Simulation summary

When RuNiAgAl2 (I4mm, tetragonal) ((001)-plane biaxial strain: +1.5%) is calculated with r2SCAN+rVV10, the energy difference ΔE with respect to the unstrained lattice is 4.780 meV atom⁻¹ and the average in-plane stress (tensile positive) is 3.770 GPa. When Al7As2Sb5 (R3m, rhombohedral) (ε = +2% along [11-20], all other strain components zero) is calculated with PET-OMAD-S (machine-learned potential), the energy difference ΔE with respect to the unstrained lattice is 3.272 meV atom⁻¹ and the axial stress under uniaxial loading (tensile positive) is 1.887 GPa. We ran rVV10 on WSSe (P-6m2, hexagonal) (applied [1-100]–[0001] shear of +3.6%) and found that its energy difference ΔE with respect to the unstrained lattice is 1.130 meV atom⁻¹ and its τ_shear is 0.477 GPa. When CdI2-type hafnium(IV) selenide (applied [1-100]–[0001] shear of +4.5%) is calculated with rVV10, the energy difference ΔE with respect to the unstrained lattice is 1.618 meV atom⁻¹ and the τ_shear is 0.417 GPa.